Q: What does MS0 give for In2GaB7N10 [P1] (remark: doubtful: it includes the strain energy of another functional's geometry)?
A: The formation energy referenced to the Cm phases of InGa₄N₅ and InB₄N₅ is 58.41 meV per atom.